Calculated properties

r2SCAN run on NaInSe2 [R-3m] finished: electronic part of the relative permittivity (ε_el) = 6.47, min. optical phonon freq. = 95 cm^-1, maximum phonon frequency ω_max at Γ (with NAC) = 223 cm^-1, greatest of the three principal refractive indices = 2.67, ⟨Z*⟩(In) = 3.36 e
r2SCAN+rVV10 run on CaGeSn3Te5 [Cm] finished: ρ = 5.93 g cm⁻³, formation energy ΔE_cp relative to the most competing phases = 45 meV per atom, E_coh = 3.44 eV atom⁻¹